[PBEsol] CsGeSbI6 (P312, #149): E_form = -0.80 eV/atom
[OFR2] CsRbK2Se2 (P4mm): E_form = -1.15 eV/atom
[rSCAN] rubidium potassium lanthanum chloride (RbK2LaCl6) (R3, #146) (remark: doubtful: it includes the strain energy of another functional's geometry): E_form = -2.43 eV/atom
[r²SCAN] ordered InAs0.4Sb0.6 (Imm2, #44): E_form = -0.29 eV/atom
[PET-OMAD-S (machine-learned potential)] TaSi3Ge4 (R3m, #160): E_form = 0.31 eV/atom
[r²SCAN+rVV10+SOC] Ag2Al2SSe3 (C2): E_form = -0.77 eV/atom
[r²SCAN+rVV10] In2GeCl2Br2 (Immm, #71): E_form = -0.87 eV/atom
[r²SCAN] copper mercury indium selenide (Cu2HgIn2Se5) (Cm, #8): E_form = -0.49 eV/atom
[WC] In-Mg compound InMg (P4/mmm, #123) (remark: doubtful: it includes the strain energy of another functional's geometry): E_form = -0.13 eV/atom
[AM05] Zn2Si2P3Sb (C2, #5) (remark: doubtful: it includes the strain energy of another functional's geometry): E_form = -0.19 eV/atom
[LAK] Cu2CdSnSe3Te (Cm) (remark: doubtful: it includes the strain energy of another functional's geometry): E_form = -0.43 eV/atom
[PBEsol] LiTlSSe (Cc): E_form = -0.62 eV/atom
[BEEF-vdW] Ba2N2H (C2/c, #15): E_form = -0.58 eV/atom
[LDA] hexagonal ZrO: E_form = -3.11 eV/atom
[r²SCAN] GaTaO4 (Cmmm): E_form = -2.66 eV/atom
[MACE-MPA-0 (machine-learned potential)] Mo-Ni compound MoNi2 (Cmcm, #63): E_form = -0.06 eV/atom
[r²SCAN] Zr2NiGe (P21/m): E_form = -0.71 eV/atom
[OFR2] Mg-Ag-Sn compound MgAg4Sn (F-43m, #216): E_form = -0.01 eV/atom
[r²SCAN+D3(BJ)] cesium rubidium tungsten fluoride (Cs2RbWF6) (Fm-3m, #225): E_form = -2.58 eV/atom
[r²SCAN] Hf4RuAlC2 (P-6m2): E_form = -0.72 eV/atom
[PET-OMat-S (machine-learned potential)] ordered AlP0.8As0.2 (R3m, #160): E_form = -0.59 eV/atom
[SevenNet-0 (machine-learned potential)] Ta2Ti4CN2 (C2, #5): E_form = -1.09 eV/atom
[MACE-MPA-0 (machine-learned potential)] Cu3Al (I4/mmm): E_form = -0.19 eV/atom; vs measured: Cu3Al (phase not stated): formation enthalpy = -16.8 kcal/mol (298 K)
[r²SCAN] Cu-Ga-Sn compound CuGaSn (P4/nmm, #129): E_form = 0.03 eV/atom